{"compound": "Zr2PtIr3Si4", "space_group": "P-4m2", "system": "on the lattice of Zr2PtNi3Si4", "method": "SCAN", "density of electronic states g(E) within roughly 0.2 eV on either side of the Fermi level [states/eV per atom]": 0.317}
{"compound": "PuPd", "space_group": "Pnma", "method": "rVV10", "density of electronic states g(E) within roughly 0.2 eV on either side of the Fermi level [states/eV per atom]": 3.287, "spin polarization near the Fermi level [%]": 85.65, "largest on-site spin moment [Bohr magnetons]": 5.029}
{"compound": "3R-NbS2", "space_group": "R3m", "method": "HSE06+D3(BJ)", "density of electronic states g(E) within roughly 0.2 eV on either side of the Fermi level [states/eV per atom]": 0.691, "average band velocity magnitude at EF [10⁵ m/s]": 3.035, "Voigt–Reuss–Hill shear modulus [GPa]": 40.55, "aggregate Young's modulus Y (VRH) [GPa]": 100.6, "second-order elastic constant C11 [GPa]": 213.5, "second-order elastic constant C12 [GPa]": 69.41}
{"compound": "PdAuSn6", "space_group": "R-3", "method": "DFT (PBEsol)", "density of electronic states g(E) within roughly 0.2 eV on either side of the Fermi level [states/eV per atom]": 0.429}
{"compound": "LaPt2Ga2", "space_group": "P4/nmm", "method": "DFT (PBEsol)", "density of electronic states g(E) within roughly 0.2 eV on either side of the Fermi level [states/eV per atom]": 0.693}
{"compound": "SrAuBi", "space_group": "P4/nmm", "method": "DFT-LDA", "density of electronic states g(E) within roughly 0.2 eV on either side of the Fermi level [states/eV per atom]": 0.208}
{"compound": "La2Cu3ZnSn4", "space_group": "P-4m2", "system": "+1.5% biaxial strain in the (001) plane", "method": "mBEEF", "density of electronic states g(E) within roughly 0.2 eV on either side of the Fermi level [states/eV per atom]": 0.273}
{"compound": "ZrW2HfC4", "space_group": "C2/m", "method": "r2SCAN meta-GGA", "density of electronic states g(E) within roughly 0.2 eV on either side of the Fermi level [states/eV per atom]": 0.272}